Simulation summary

S3 Te1 Zr2 (#156), Vac_Te[0] defect, cell size N_atoms = 24 by DFT (LDA) => density of states within about 0.4 eV of the Fermi energy 0.465 states/eV per atom
CrSb2 (Pnnm), Si substituting for Sb, 1 in 16 by SCAN (remark: not the ground state) => density of states within about 0.4 eV of the Fermi energy 0.265 states/eV per atom, spin polarisation in the vicinity of the Fermi level 1.68 %, total magnetic moment per cell 25.19 Bohr magnetons, maximum local spin moment 3.368 Bohr magnetons
YCrO4 (I41/a), La substituting for Y, 1 in 4 by DFT-PBE => density of states within about 0.4 eV of the Fermi energy 0.344 states/eV per atom, spin polarisation in the vicinity of the Fermi level 98.59 %, total magnetic moment per cell 4 Bohr magnetons, maximum local spin moment 0.780 Bohr magnetons
Ge1 Li18 Si7 (#156) by PW91 => density of states within about 0.4 eV of the Fermi energy 0.202 states/eV per atom, mixing energy relative to Li₉Ge₄ and Li₉Si₄ in the P63/mmc structure 1.602 meV per atom
ZrTaSi2 (R-3m), Hf substituting for Zr, 1 in 7 by DFT-r2SCAN => density of states within about 0.4 eV of the Fermi energy 0.477 states/eV per atom
Mo1 Ta3 W4 (#25), Nb_Ta defect (12-fold site), doped with 16.7% niobium by DFT-PBE => density of states within about 0.4 eV of the Fermi energy 0.766 states/eV per atom
FeSe (iron(II) selenide) (#129), Sb_Se defect, doped with 25% antimony by LDA (VWN) (remark: doubtful: the cells may be in different spin or electronic states, so their differences needn't come from the stated change) => density of states within about 0.4 eV of the Fermi energy 1.012 states/eV per atom, spin polarisation in the vicinity of the Fermi level -28.92 %, total magnetic moment per cell 2.086 Bohr magnetons, maximum local spin moment 0.575 Bohr magnetons
Ga1 Ge1 Mn1 (#129), Ti_Mn defect, doped with 12.5% titanium by vdW-DF-C09 => density of states within about 0.4 eV of the Fermi energy 0.499 states/eV per atom, spin polarisation in the vicinity of the Fermi level 3.55 %, total magnetic moment per cell 15.04 Bohr magnetons, maximum local spin moment 2.263 Bohr magnetons
L11 PtPd (R-3m), neutral Pd-on-Pt antisite, 32-atom cell by DFT-PBE (remark: doubtful) => density of states within about 0.4 eV of the Fermi energy 1.543 states/eV per atom
Co8 Mo1 Nb3 (#115) by DFT-PBE => density of states within about 0.4 eV of the Fermi energy 1.609 states/eV per atom, spin polarisation in the vicinity of the Fermi level -10.03 %, maximum local spin moment 0.487 Bohr magnetons, mixing energy relative to NbCo₂ and MoCo₂ in the Fd3̄m structure 1.599 meV per atom
C1 N1 Zr2 (#123), Vac_N[0] defect, cell size N_atoms = 32 by DFT-r2SCAN => density of states within about 0.4 eV of the Fermi energy 0.239 states/eV per atom
C1 N1 Nb2 (#166), Vac_Nb[0] defect, cell size N_atoms = 28 by r2SCAN+SOC => density of states within about 0.4 eV of the Fermi energy 0.314 states/eV per atom
Ta (Im-3m) by DFT-PBEsol => density of states within about 0.4 eV of the Fermi energy 1.269 states/eV per atom
SnGe7 (Amm2), As substituting for Ge (site 2 of 5), 7.14% As by DFT-r2SCAN => density of states within about 0.4 eV of the Fermi energy 0.151 states/eV per atom
AcN (actinium nitride) (#186), Ge_N defect, substitution level 1/24 by DFT (LDA) => density of states within about 0.4 eV of the Fermi energy 0.281 states/eV per atom
NiCu2Al3 (P2/m), Co substituting for Ni, 1 in 4 by DFT-r2SCAN => density of states within about 0.4 eV of the Fermi energy 0.226 states/eV per atom
C2 Ta1 Ti1 (#25), Vac_C[0] defect (next to 2 Ta and 4 Ti), cell size N_atoms = 32 by DFT-PBE (remark: doubtful) => density of states within about 0.4 eV of the Fermi energy 0.699 states/eV per atom
Co1 Ni1 Pt2 Si4 (#6), Al_Ni defect, substitution level 1/4 by DFT-PBEsol => density of states within about 0.4 eV of the Fermi energy 0.279 states/eV per atom
Pt3 Sc2 Si2 (#55) by DFT-PBE => density of states within about 0.4 eV of the Fermi energy 0.236 states/eV per atom
HfAl₃ (hafnium trialuminide) (#12), Vac_Hf[0] defect, cell size N_atoms = 32 by DFT-PBEsol => density of states within about 0.4 eV of the Fermi energy 0.303 states/eV per atom
Li2 N8 Pd2 Pt1 S1 (#12) by RPBE => density of states within about 0.4 eV of the Fermi energy 0.571 states/eV per atom
WMoAl10 (P312), Ga substituting for Al (site 2 of 5), 1 in 30 by DFT-PBE => density of states within about 0.4 eV of the Fermi energy 0.187 states/eV per atom
Hf1 Se2 Te2 Ti1 (#156), Vac_Se[0] defect (next to 3 Hf), cell size N_atoms = 24 by rev-vdW-DF2 => density of states within about 0.4 eV of the Fermi energy 0.453 states/eV per atom
half-Heusler magnesium silver antimonide, Ge_Sb defect, substitution level 1/8 by DFT (LDA) => density of states within about 0.4 eV of the Fermi energy 0.157 states/eV per atom